Simulation summary

crystal, case, functional, remark, quadrupole coupling C_Q of ⁶⁷Zn [MHz]
amorphous InGaZnO4, "Zn atom (bonded to 4 O; 2.54 Å from the defect) at interstitial H (charge +1; as a hydroxyl; nearest metals Ga at 2.5 Å, Zn at 2.5 Å, Zn at 2.5 Å, Zn at 2.6 Å and Ga at 3.0 Å)", HSE06 on r2SCAN geometries, such values missed their lab check; a learned potential made the glass, 26.6